First-principles data

Task: estimate the WC result for a sheet of SnGeO2.
Answer: electron affinity 2.5 eV

Task: estimate the LDA result for CoTaSe2Te2 [P-6m2].
Answer: computed band gap 0.0 eV

Q: What does PBEsol give for a 2D form of SnZnSSe (uniaxially strained in-plane by +2%, normal to a shortest lattice vector, remaining dimensions unchanged)?
A: The mean distance to the nearest neighbour is 2.401 Å, the height between the outermost atoms is 2.603 Å, the shortest distance from S to its first shell of neighbours is 2.282 Å and the longest distance from S to its first shell of neighbours is 2.282 Å.

Q: What does revPBE+D3 give for SnZnO2 [P4mm]?
A: The computed smallest direct gap is 1.823 eV.

Q: What does r²SCAN give for a 2D form of Sb2STe2 (+2.4% equibiaxial in-plane strain)?
A: The ionization potential is 5.5 eV.

Task: estimate the PET-MAD-S 1.6+D3(BJ) (machine-learned potential) result for ordered ZnS0.2Se0.8 [R3m].
Answer: volume 22 Å³/atom

Task: estimate the r²SCAN result for PdNi3Si4 [Pm].
Answer: formation energy -0.5 eV/atom

Task: estimate the HSE06 result for InScO3 [P3m1] ((11-20) in-plane biaxial strain of +1.2%).
Answer: computed smallest direct gap 3.559 eV

Q: What does PBE0 give for Ag2VNbO6 [R3]?
A: The computed smallest direct gap is 3.678 eV.

Task: estimate the MACE-MPA-0 (machine-learned potential) result for Cd6TeS3Se2 [Cm] (+1% biaxial strain in the (001) plane, other dimensions held).
Answer: energy relative to the unstrained cell 1.696 meV/atom and mean in-plane stress, positive in tension 0.910 GPa

Q: What does PET-OMAD-S (machine-learned potential) give for In2Al5 [C2/m] (-0.5% biaxial strain in the (100) plane)?
A: The volume is 19 Å³/atom.

Q: What does r²SCAN give for RhPb2 [I4/mcm]?
A: The density of states within about 0.2 eV of the Fermi level is 0.505 states/eV per atom.